First-principles data

Ca5Sr3N4Se (Cm) / DFT-PBEsol / volume 23.7 Å³/atom
ScSb3Se6 (R3m) / DFT (LDA) / volume 25.3 Å³/atom
MgAsSe3 (R-3) / r²SCAN+rVV10 / volume 24.8 Å³/atom
Ti3Mo (Amm2) / OFR2 / volume 16.4 Å³/atom
Ce2N2Se (P-3m1) / DFT-HSE06 / volume 18.2 Å³/atom
Cu2PdLa (R3m) / DFT-PBEsol / volume 18.7 Å³/atom
AlPtMg2 (P63/mmc) / DFT (LDA) / volume 17.2 Å³/atom
Cu6PdGe (P-6m2) / DFT (LDA) / volume 11.9 Å³/atom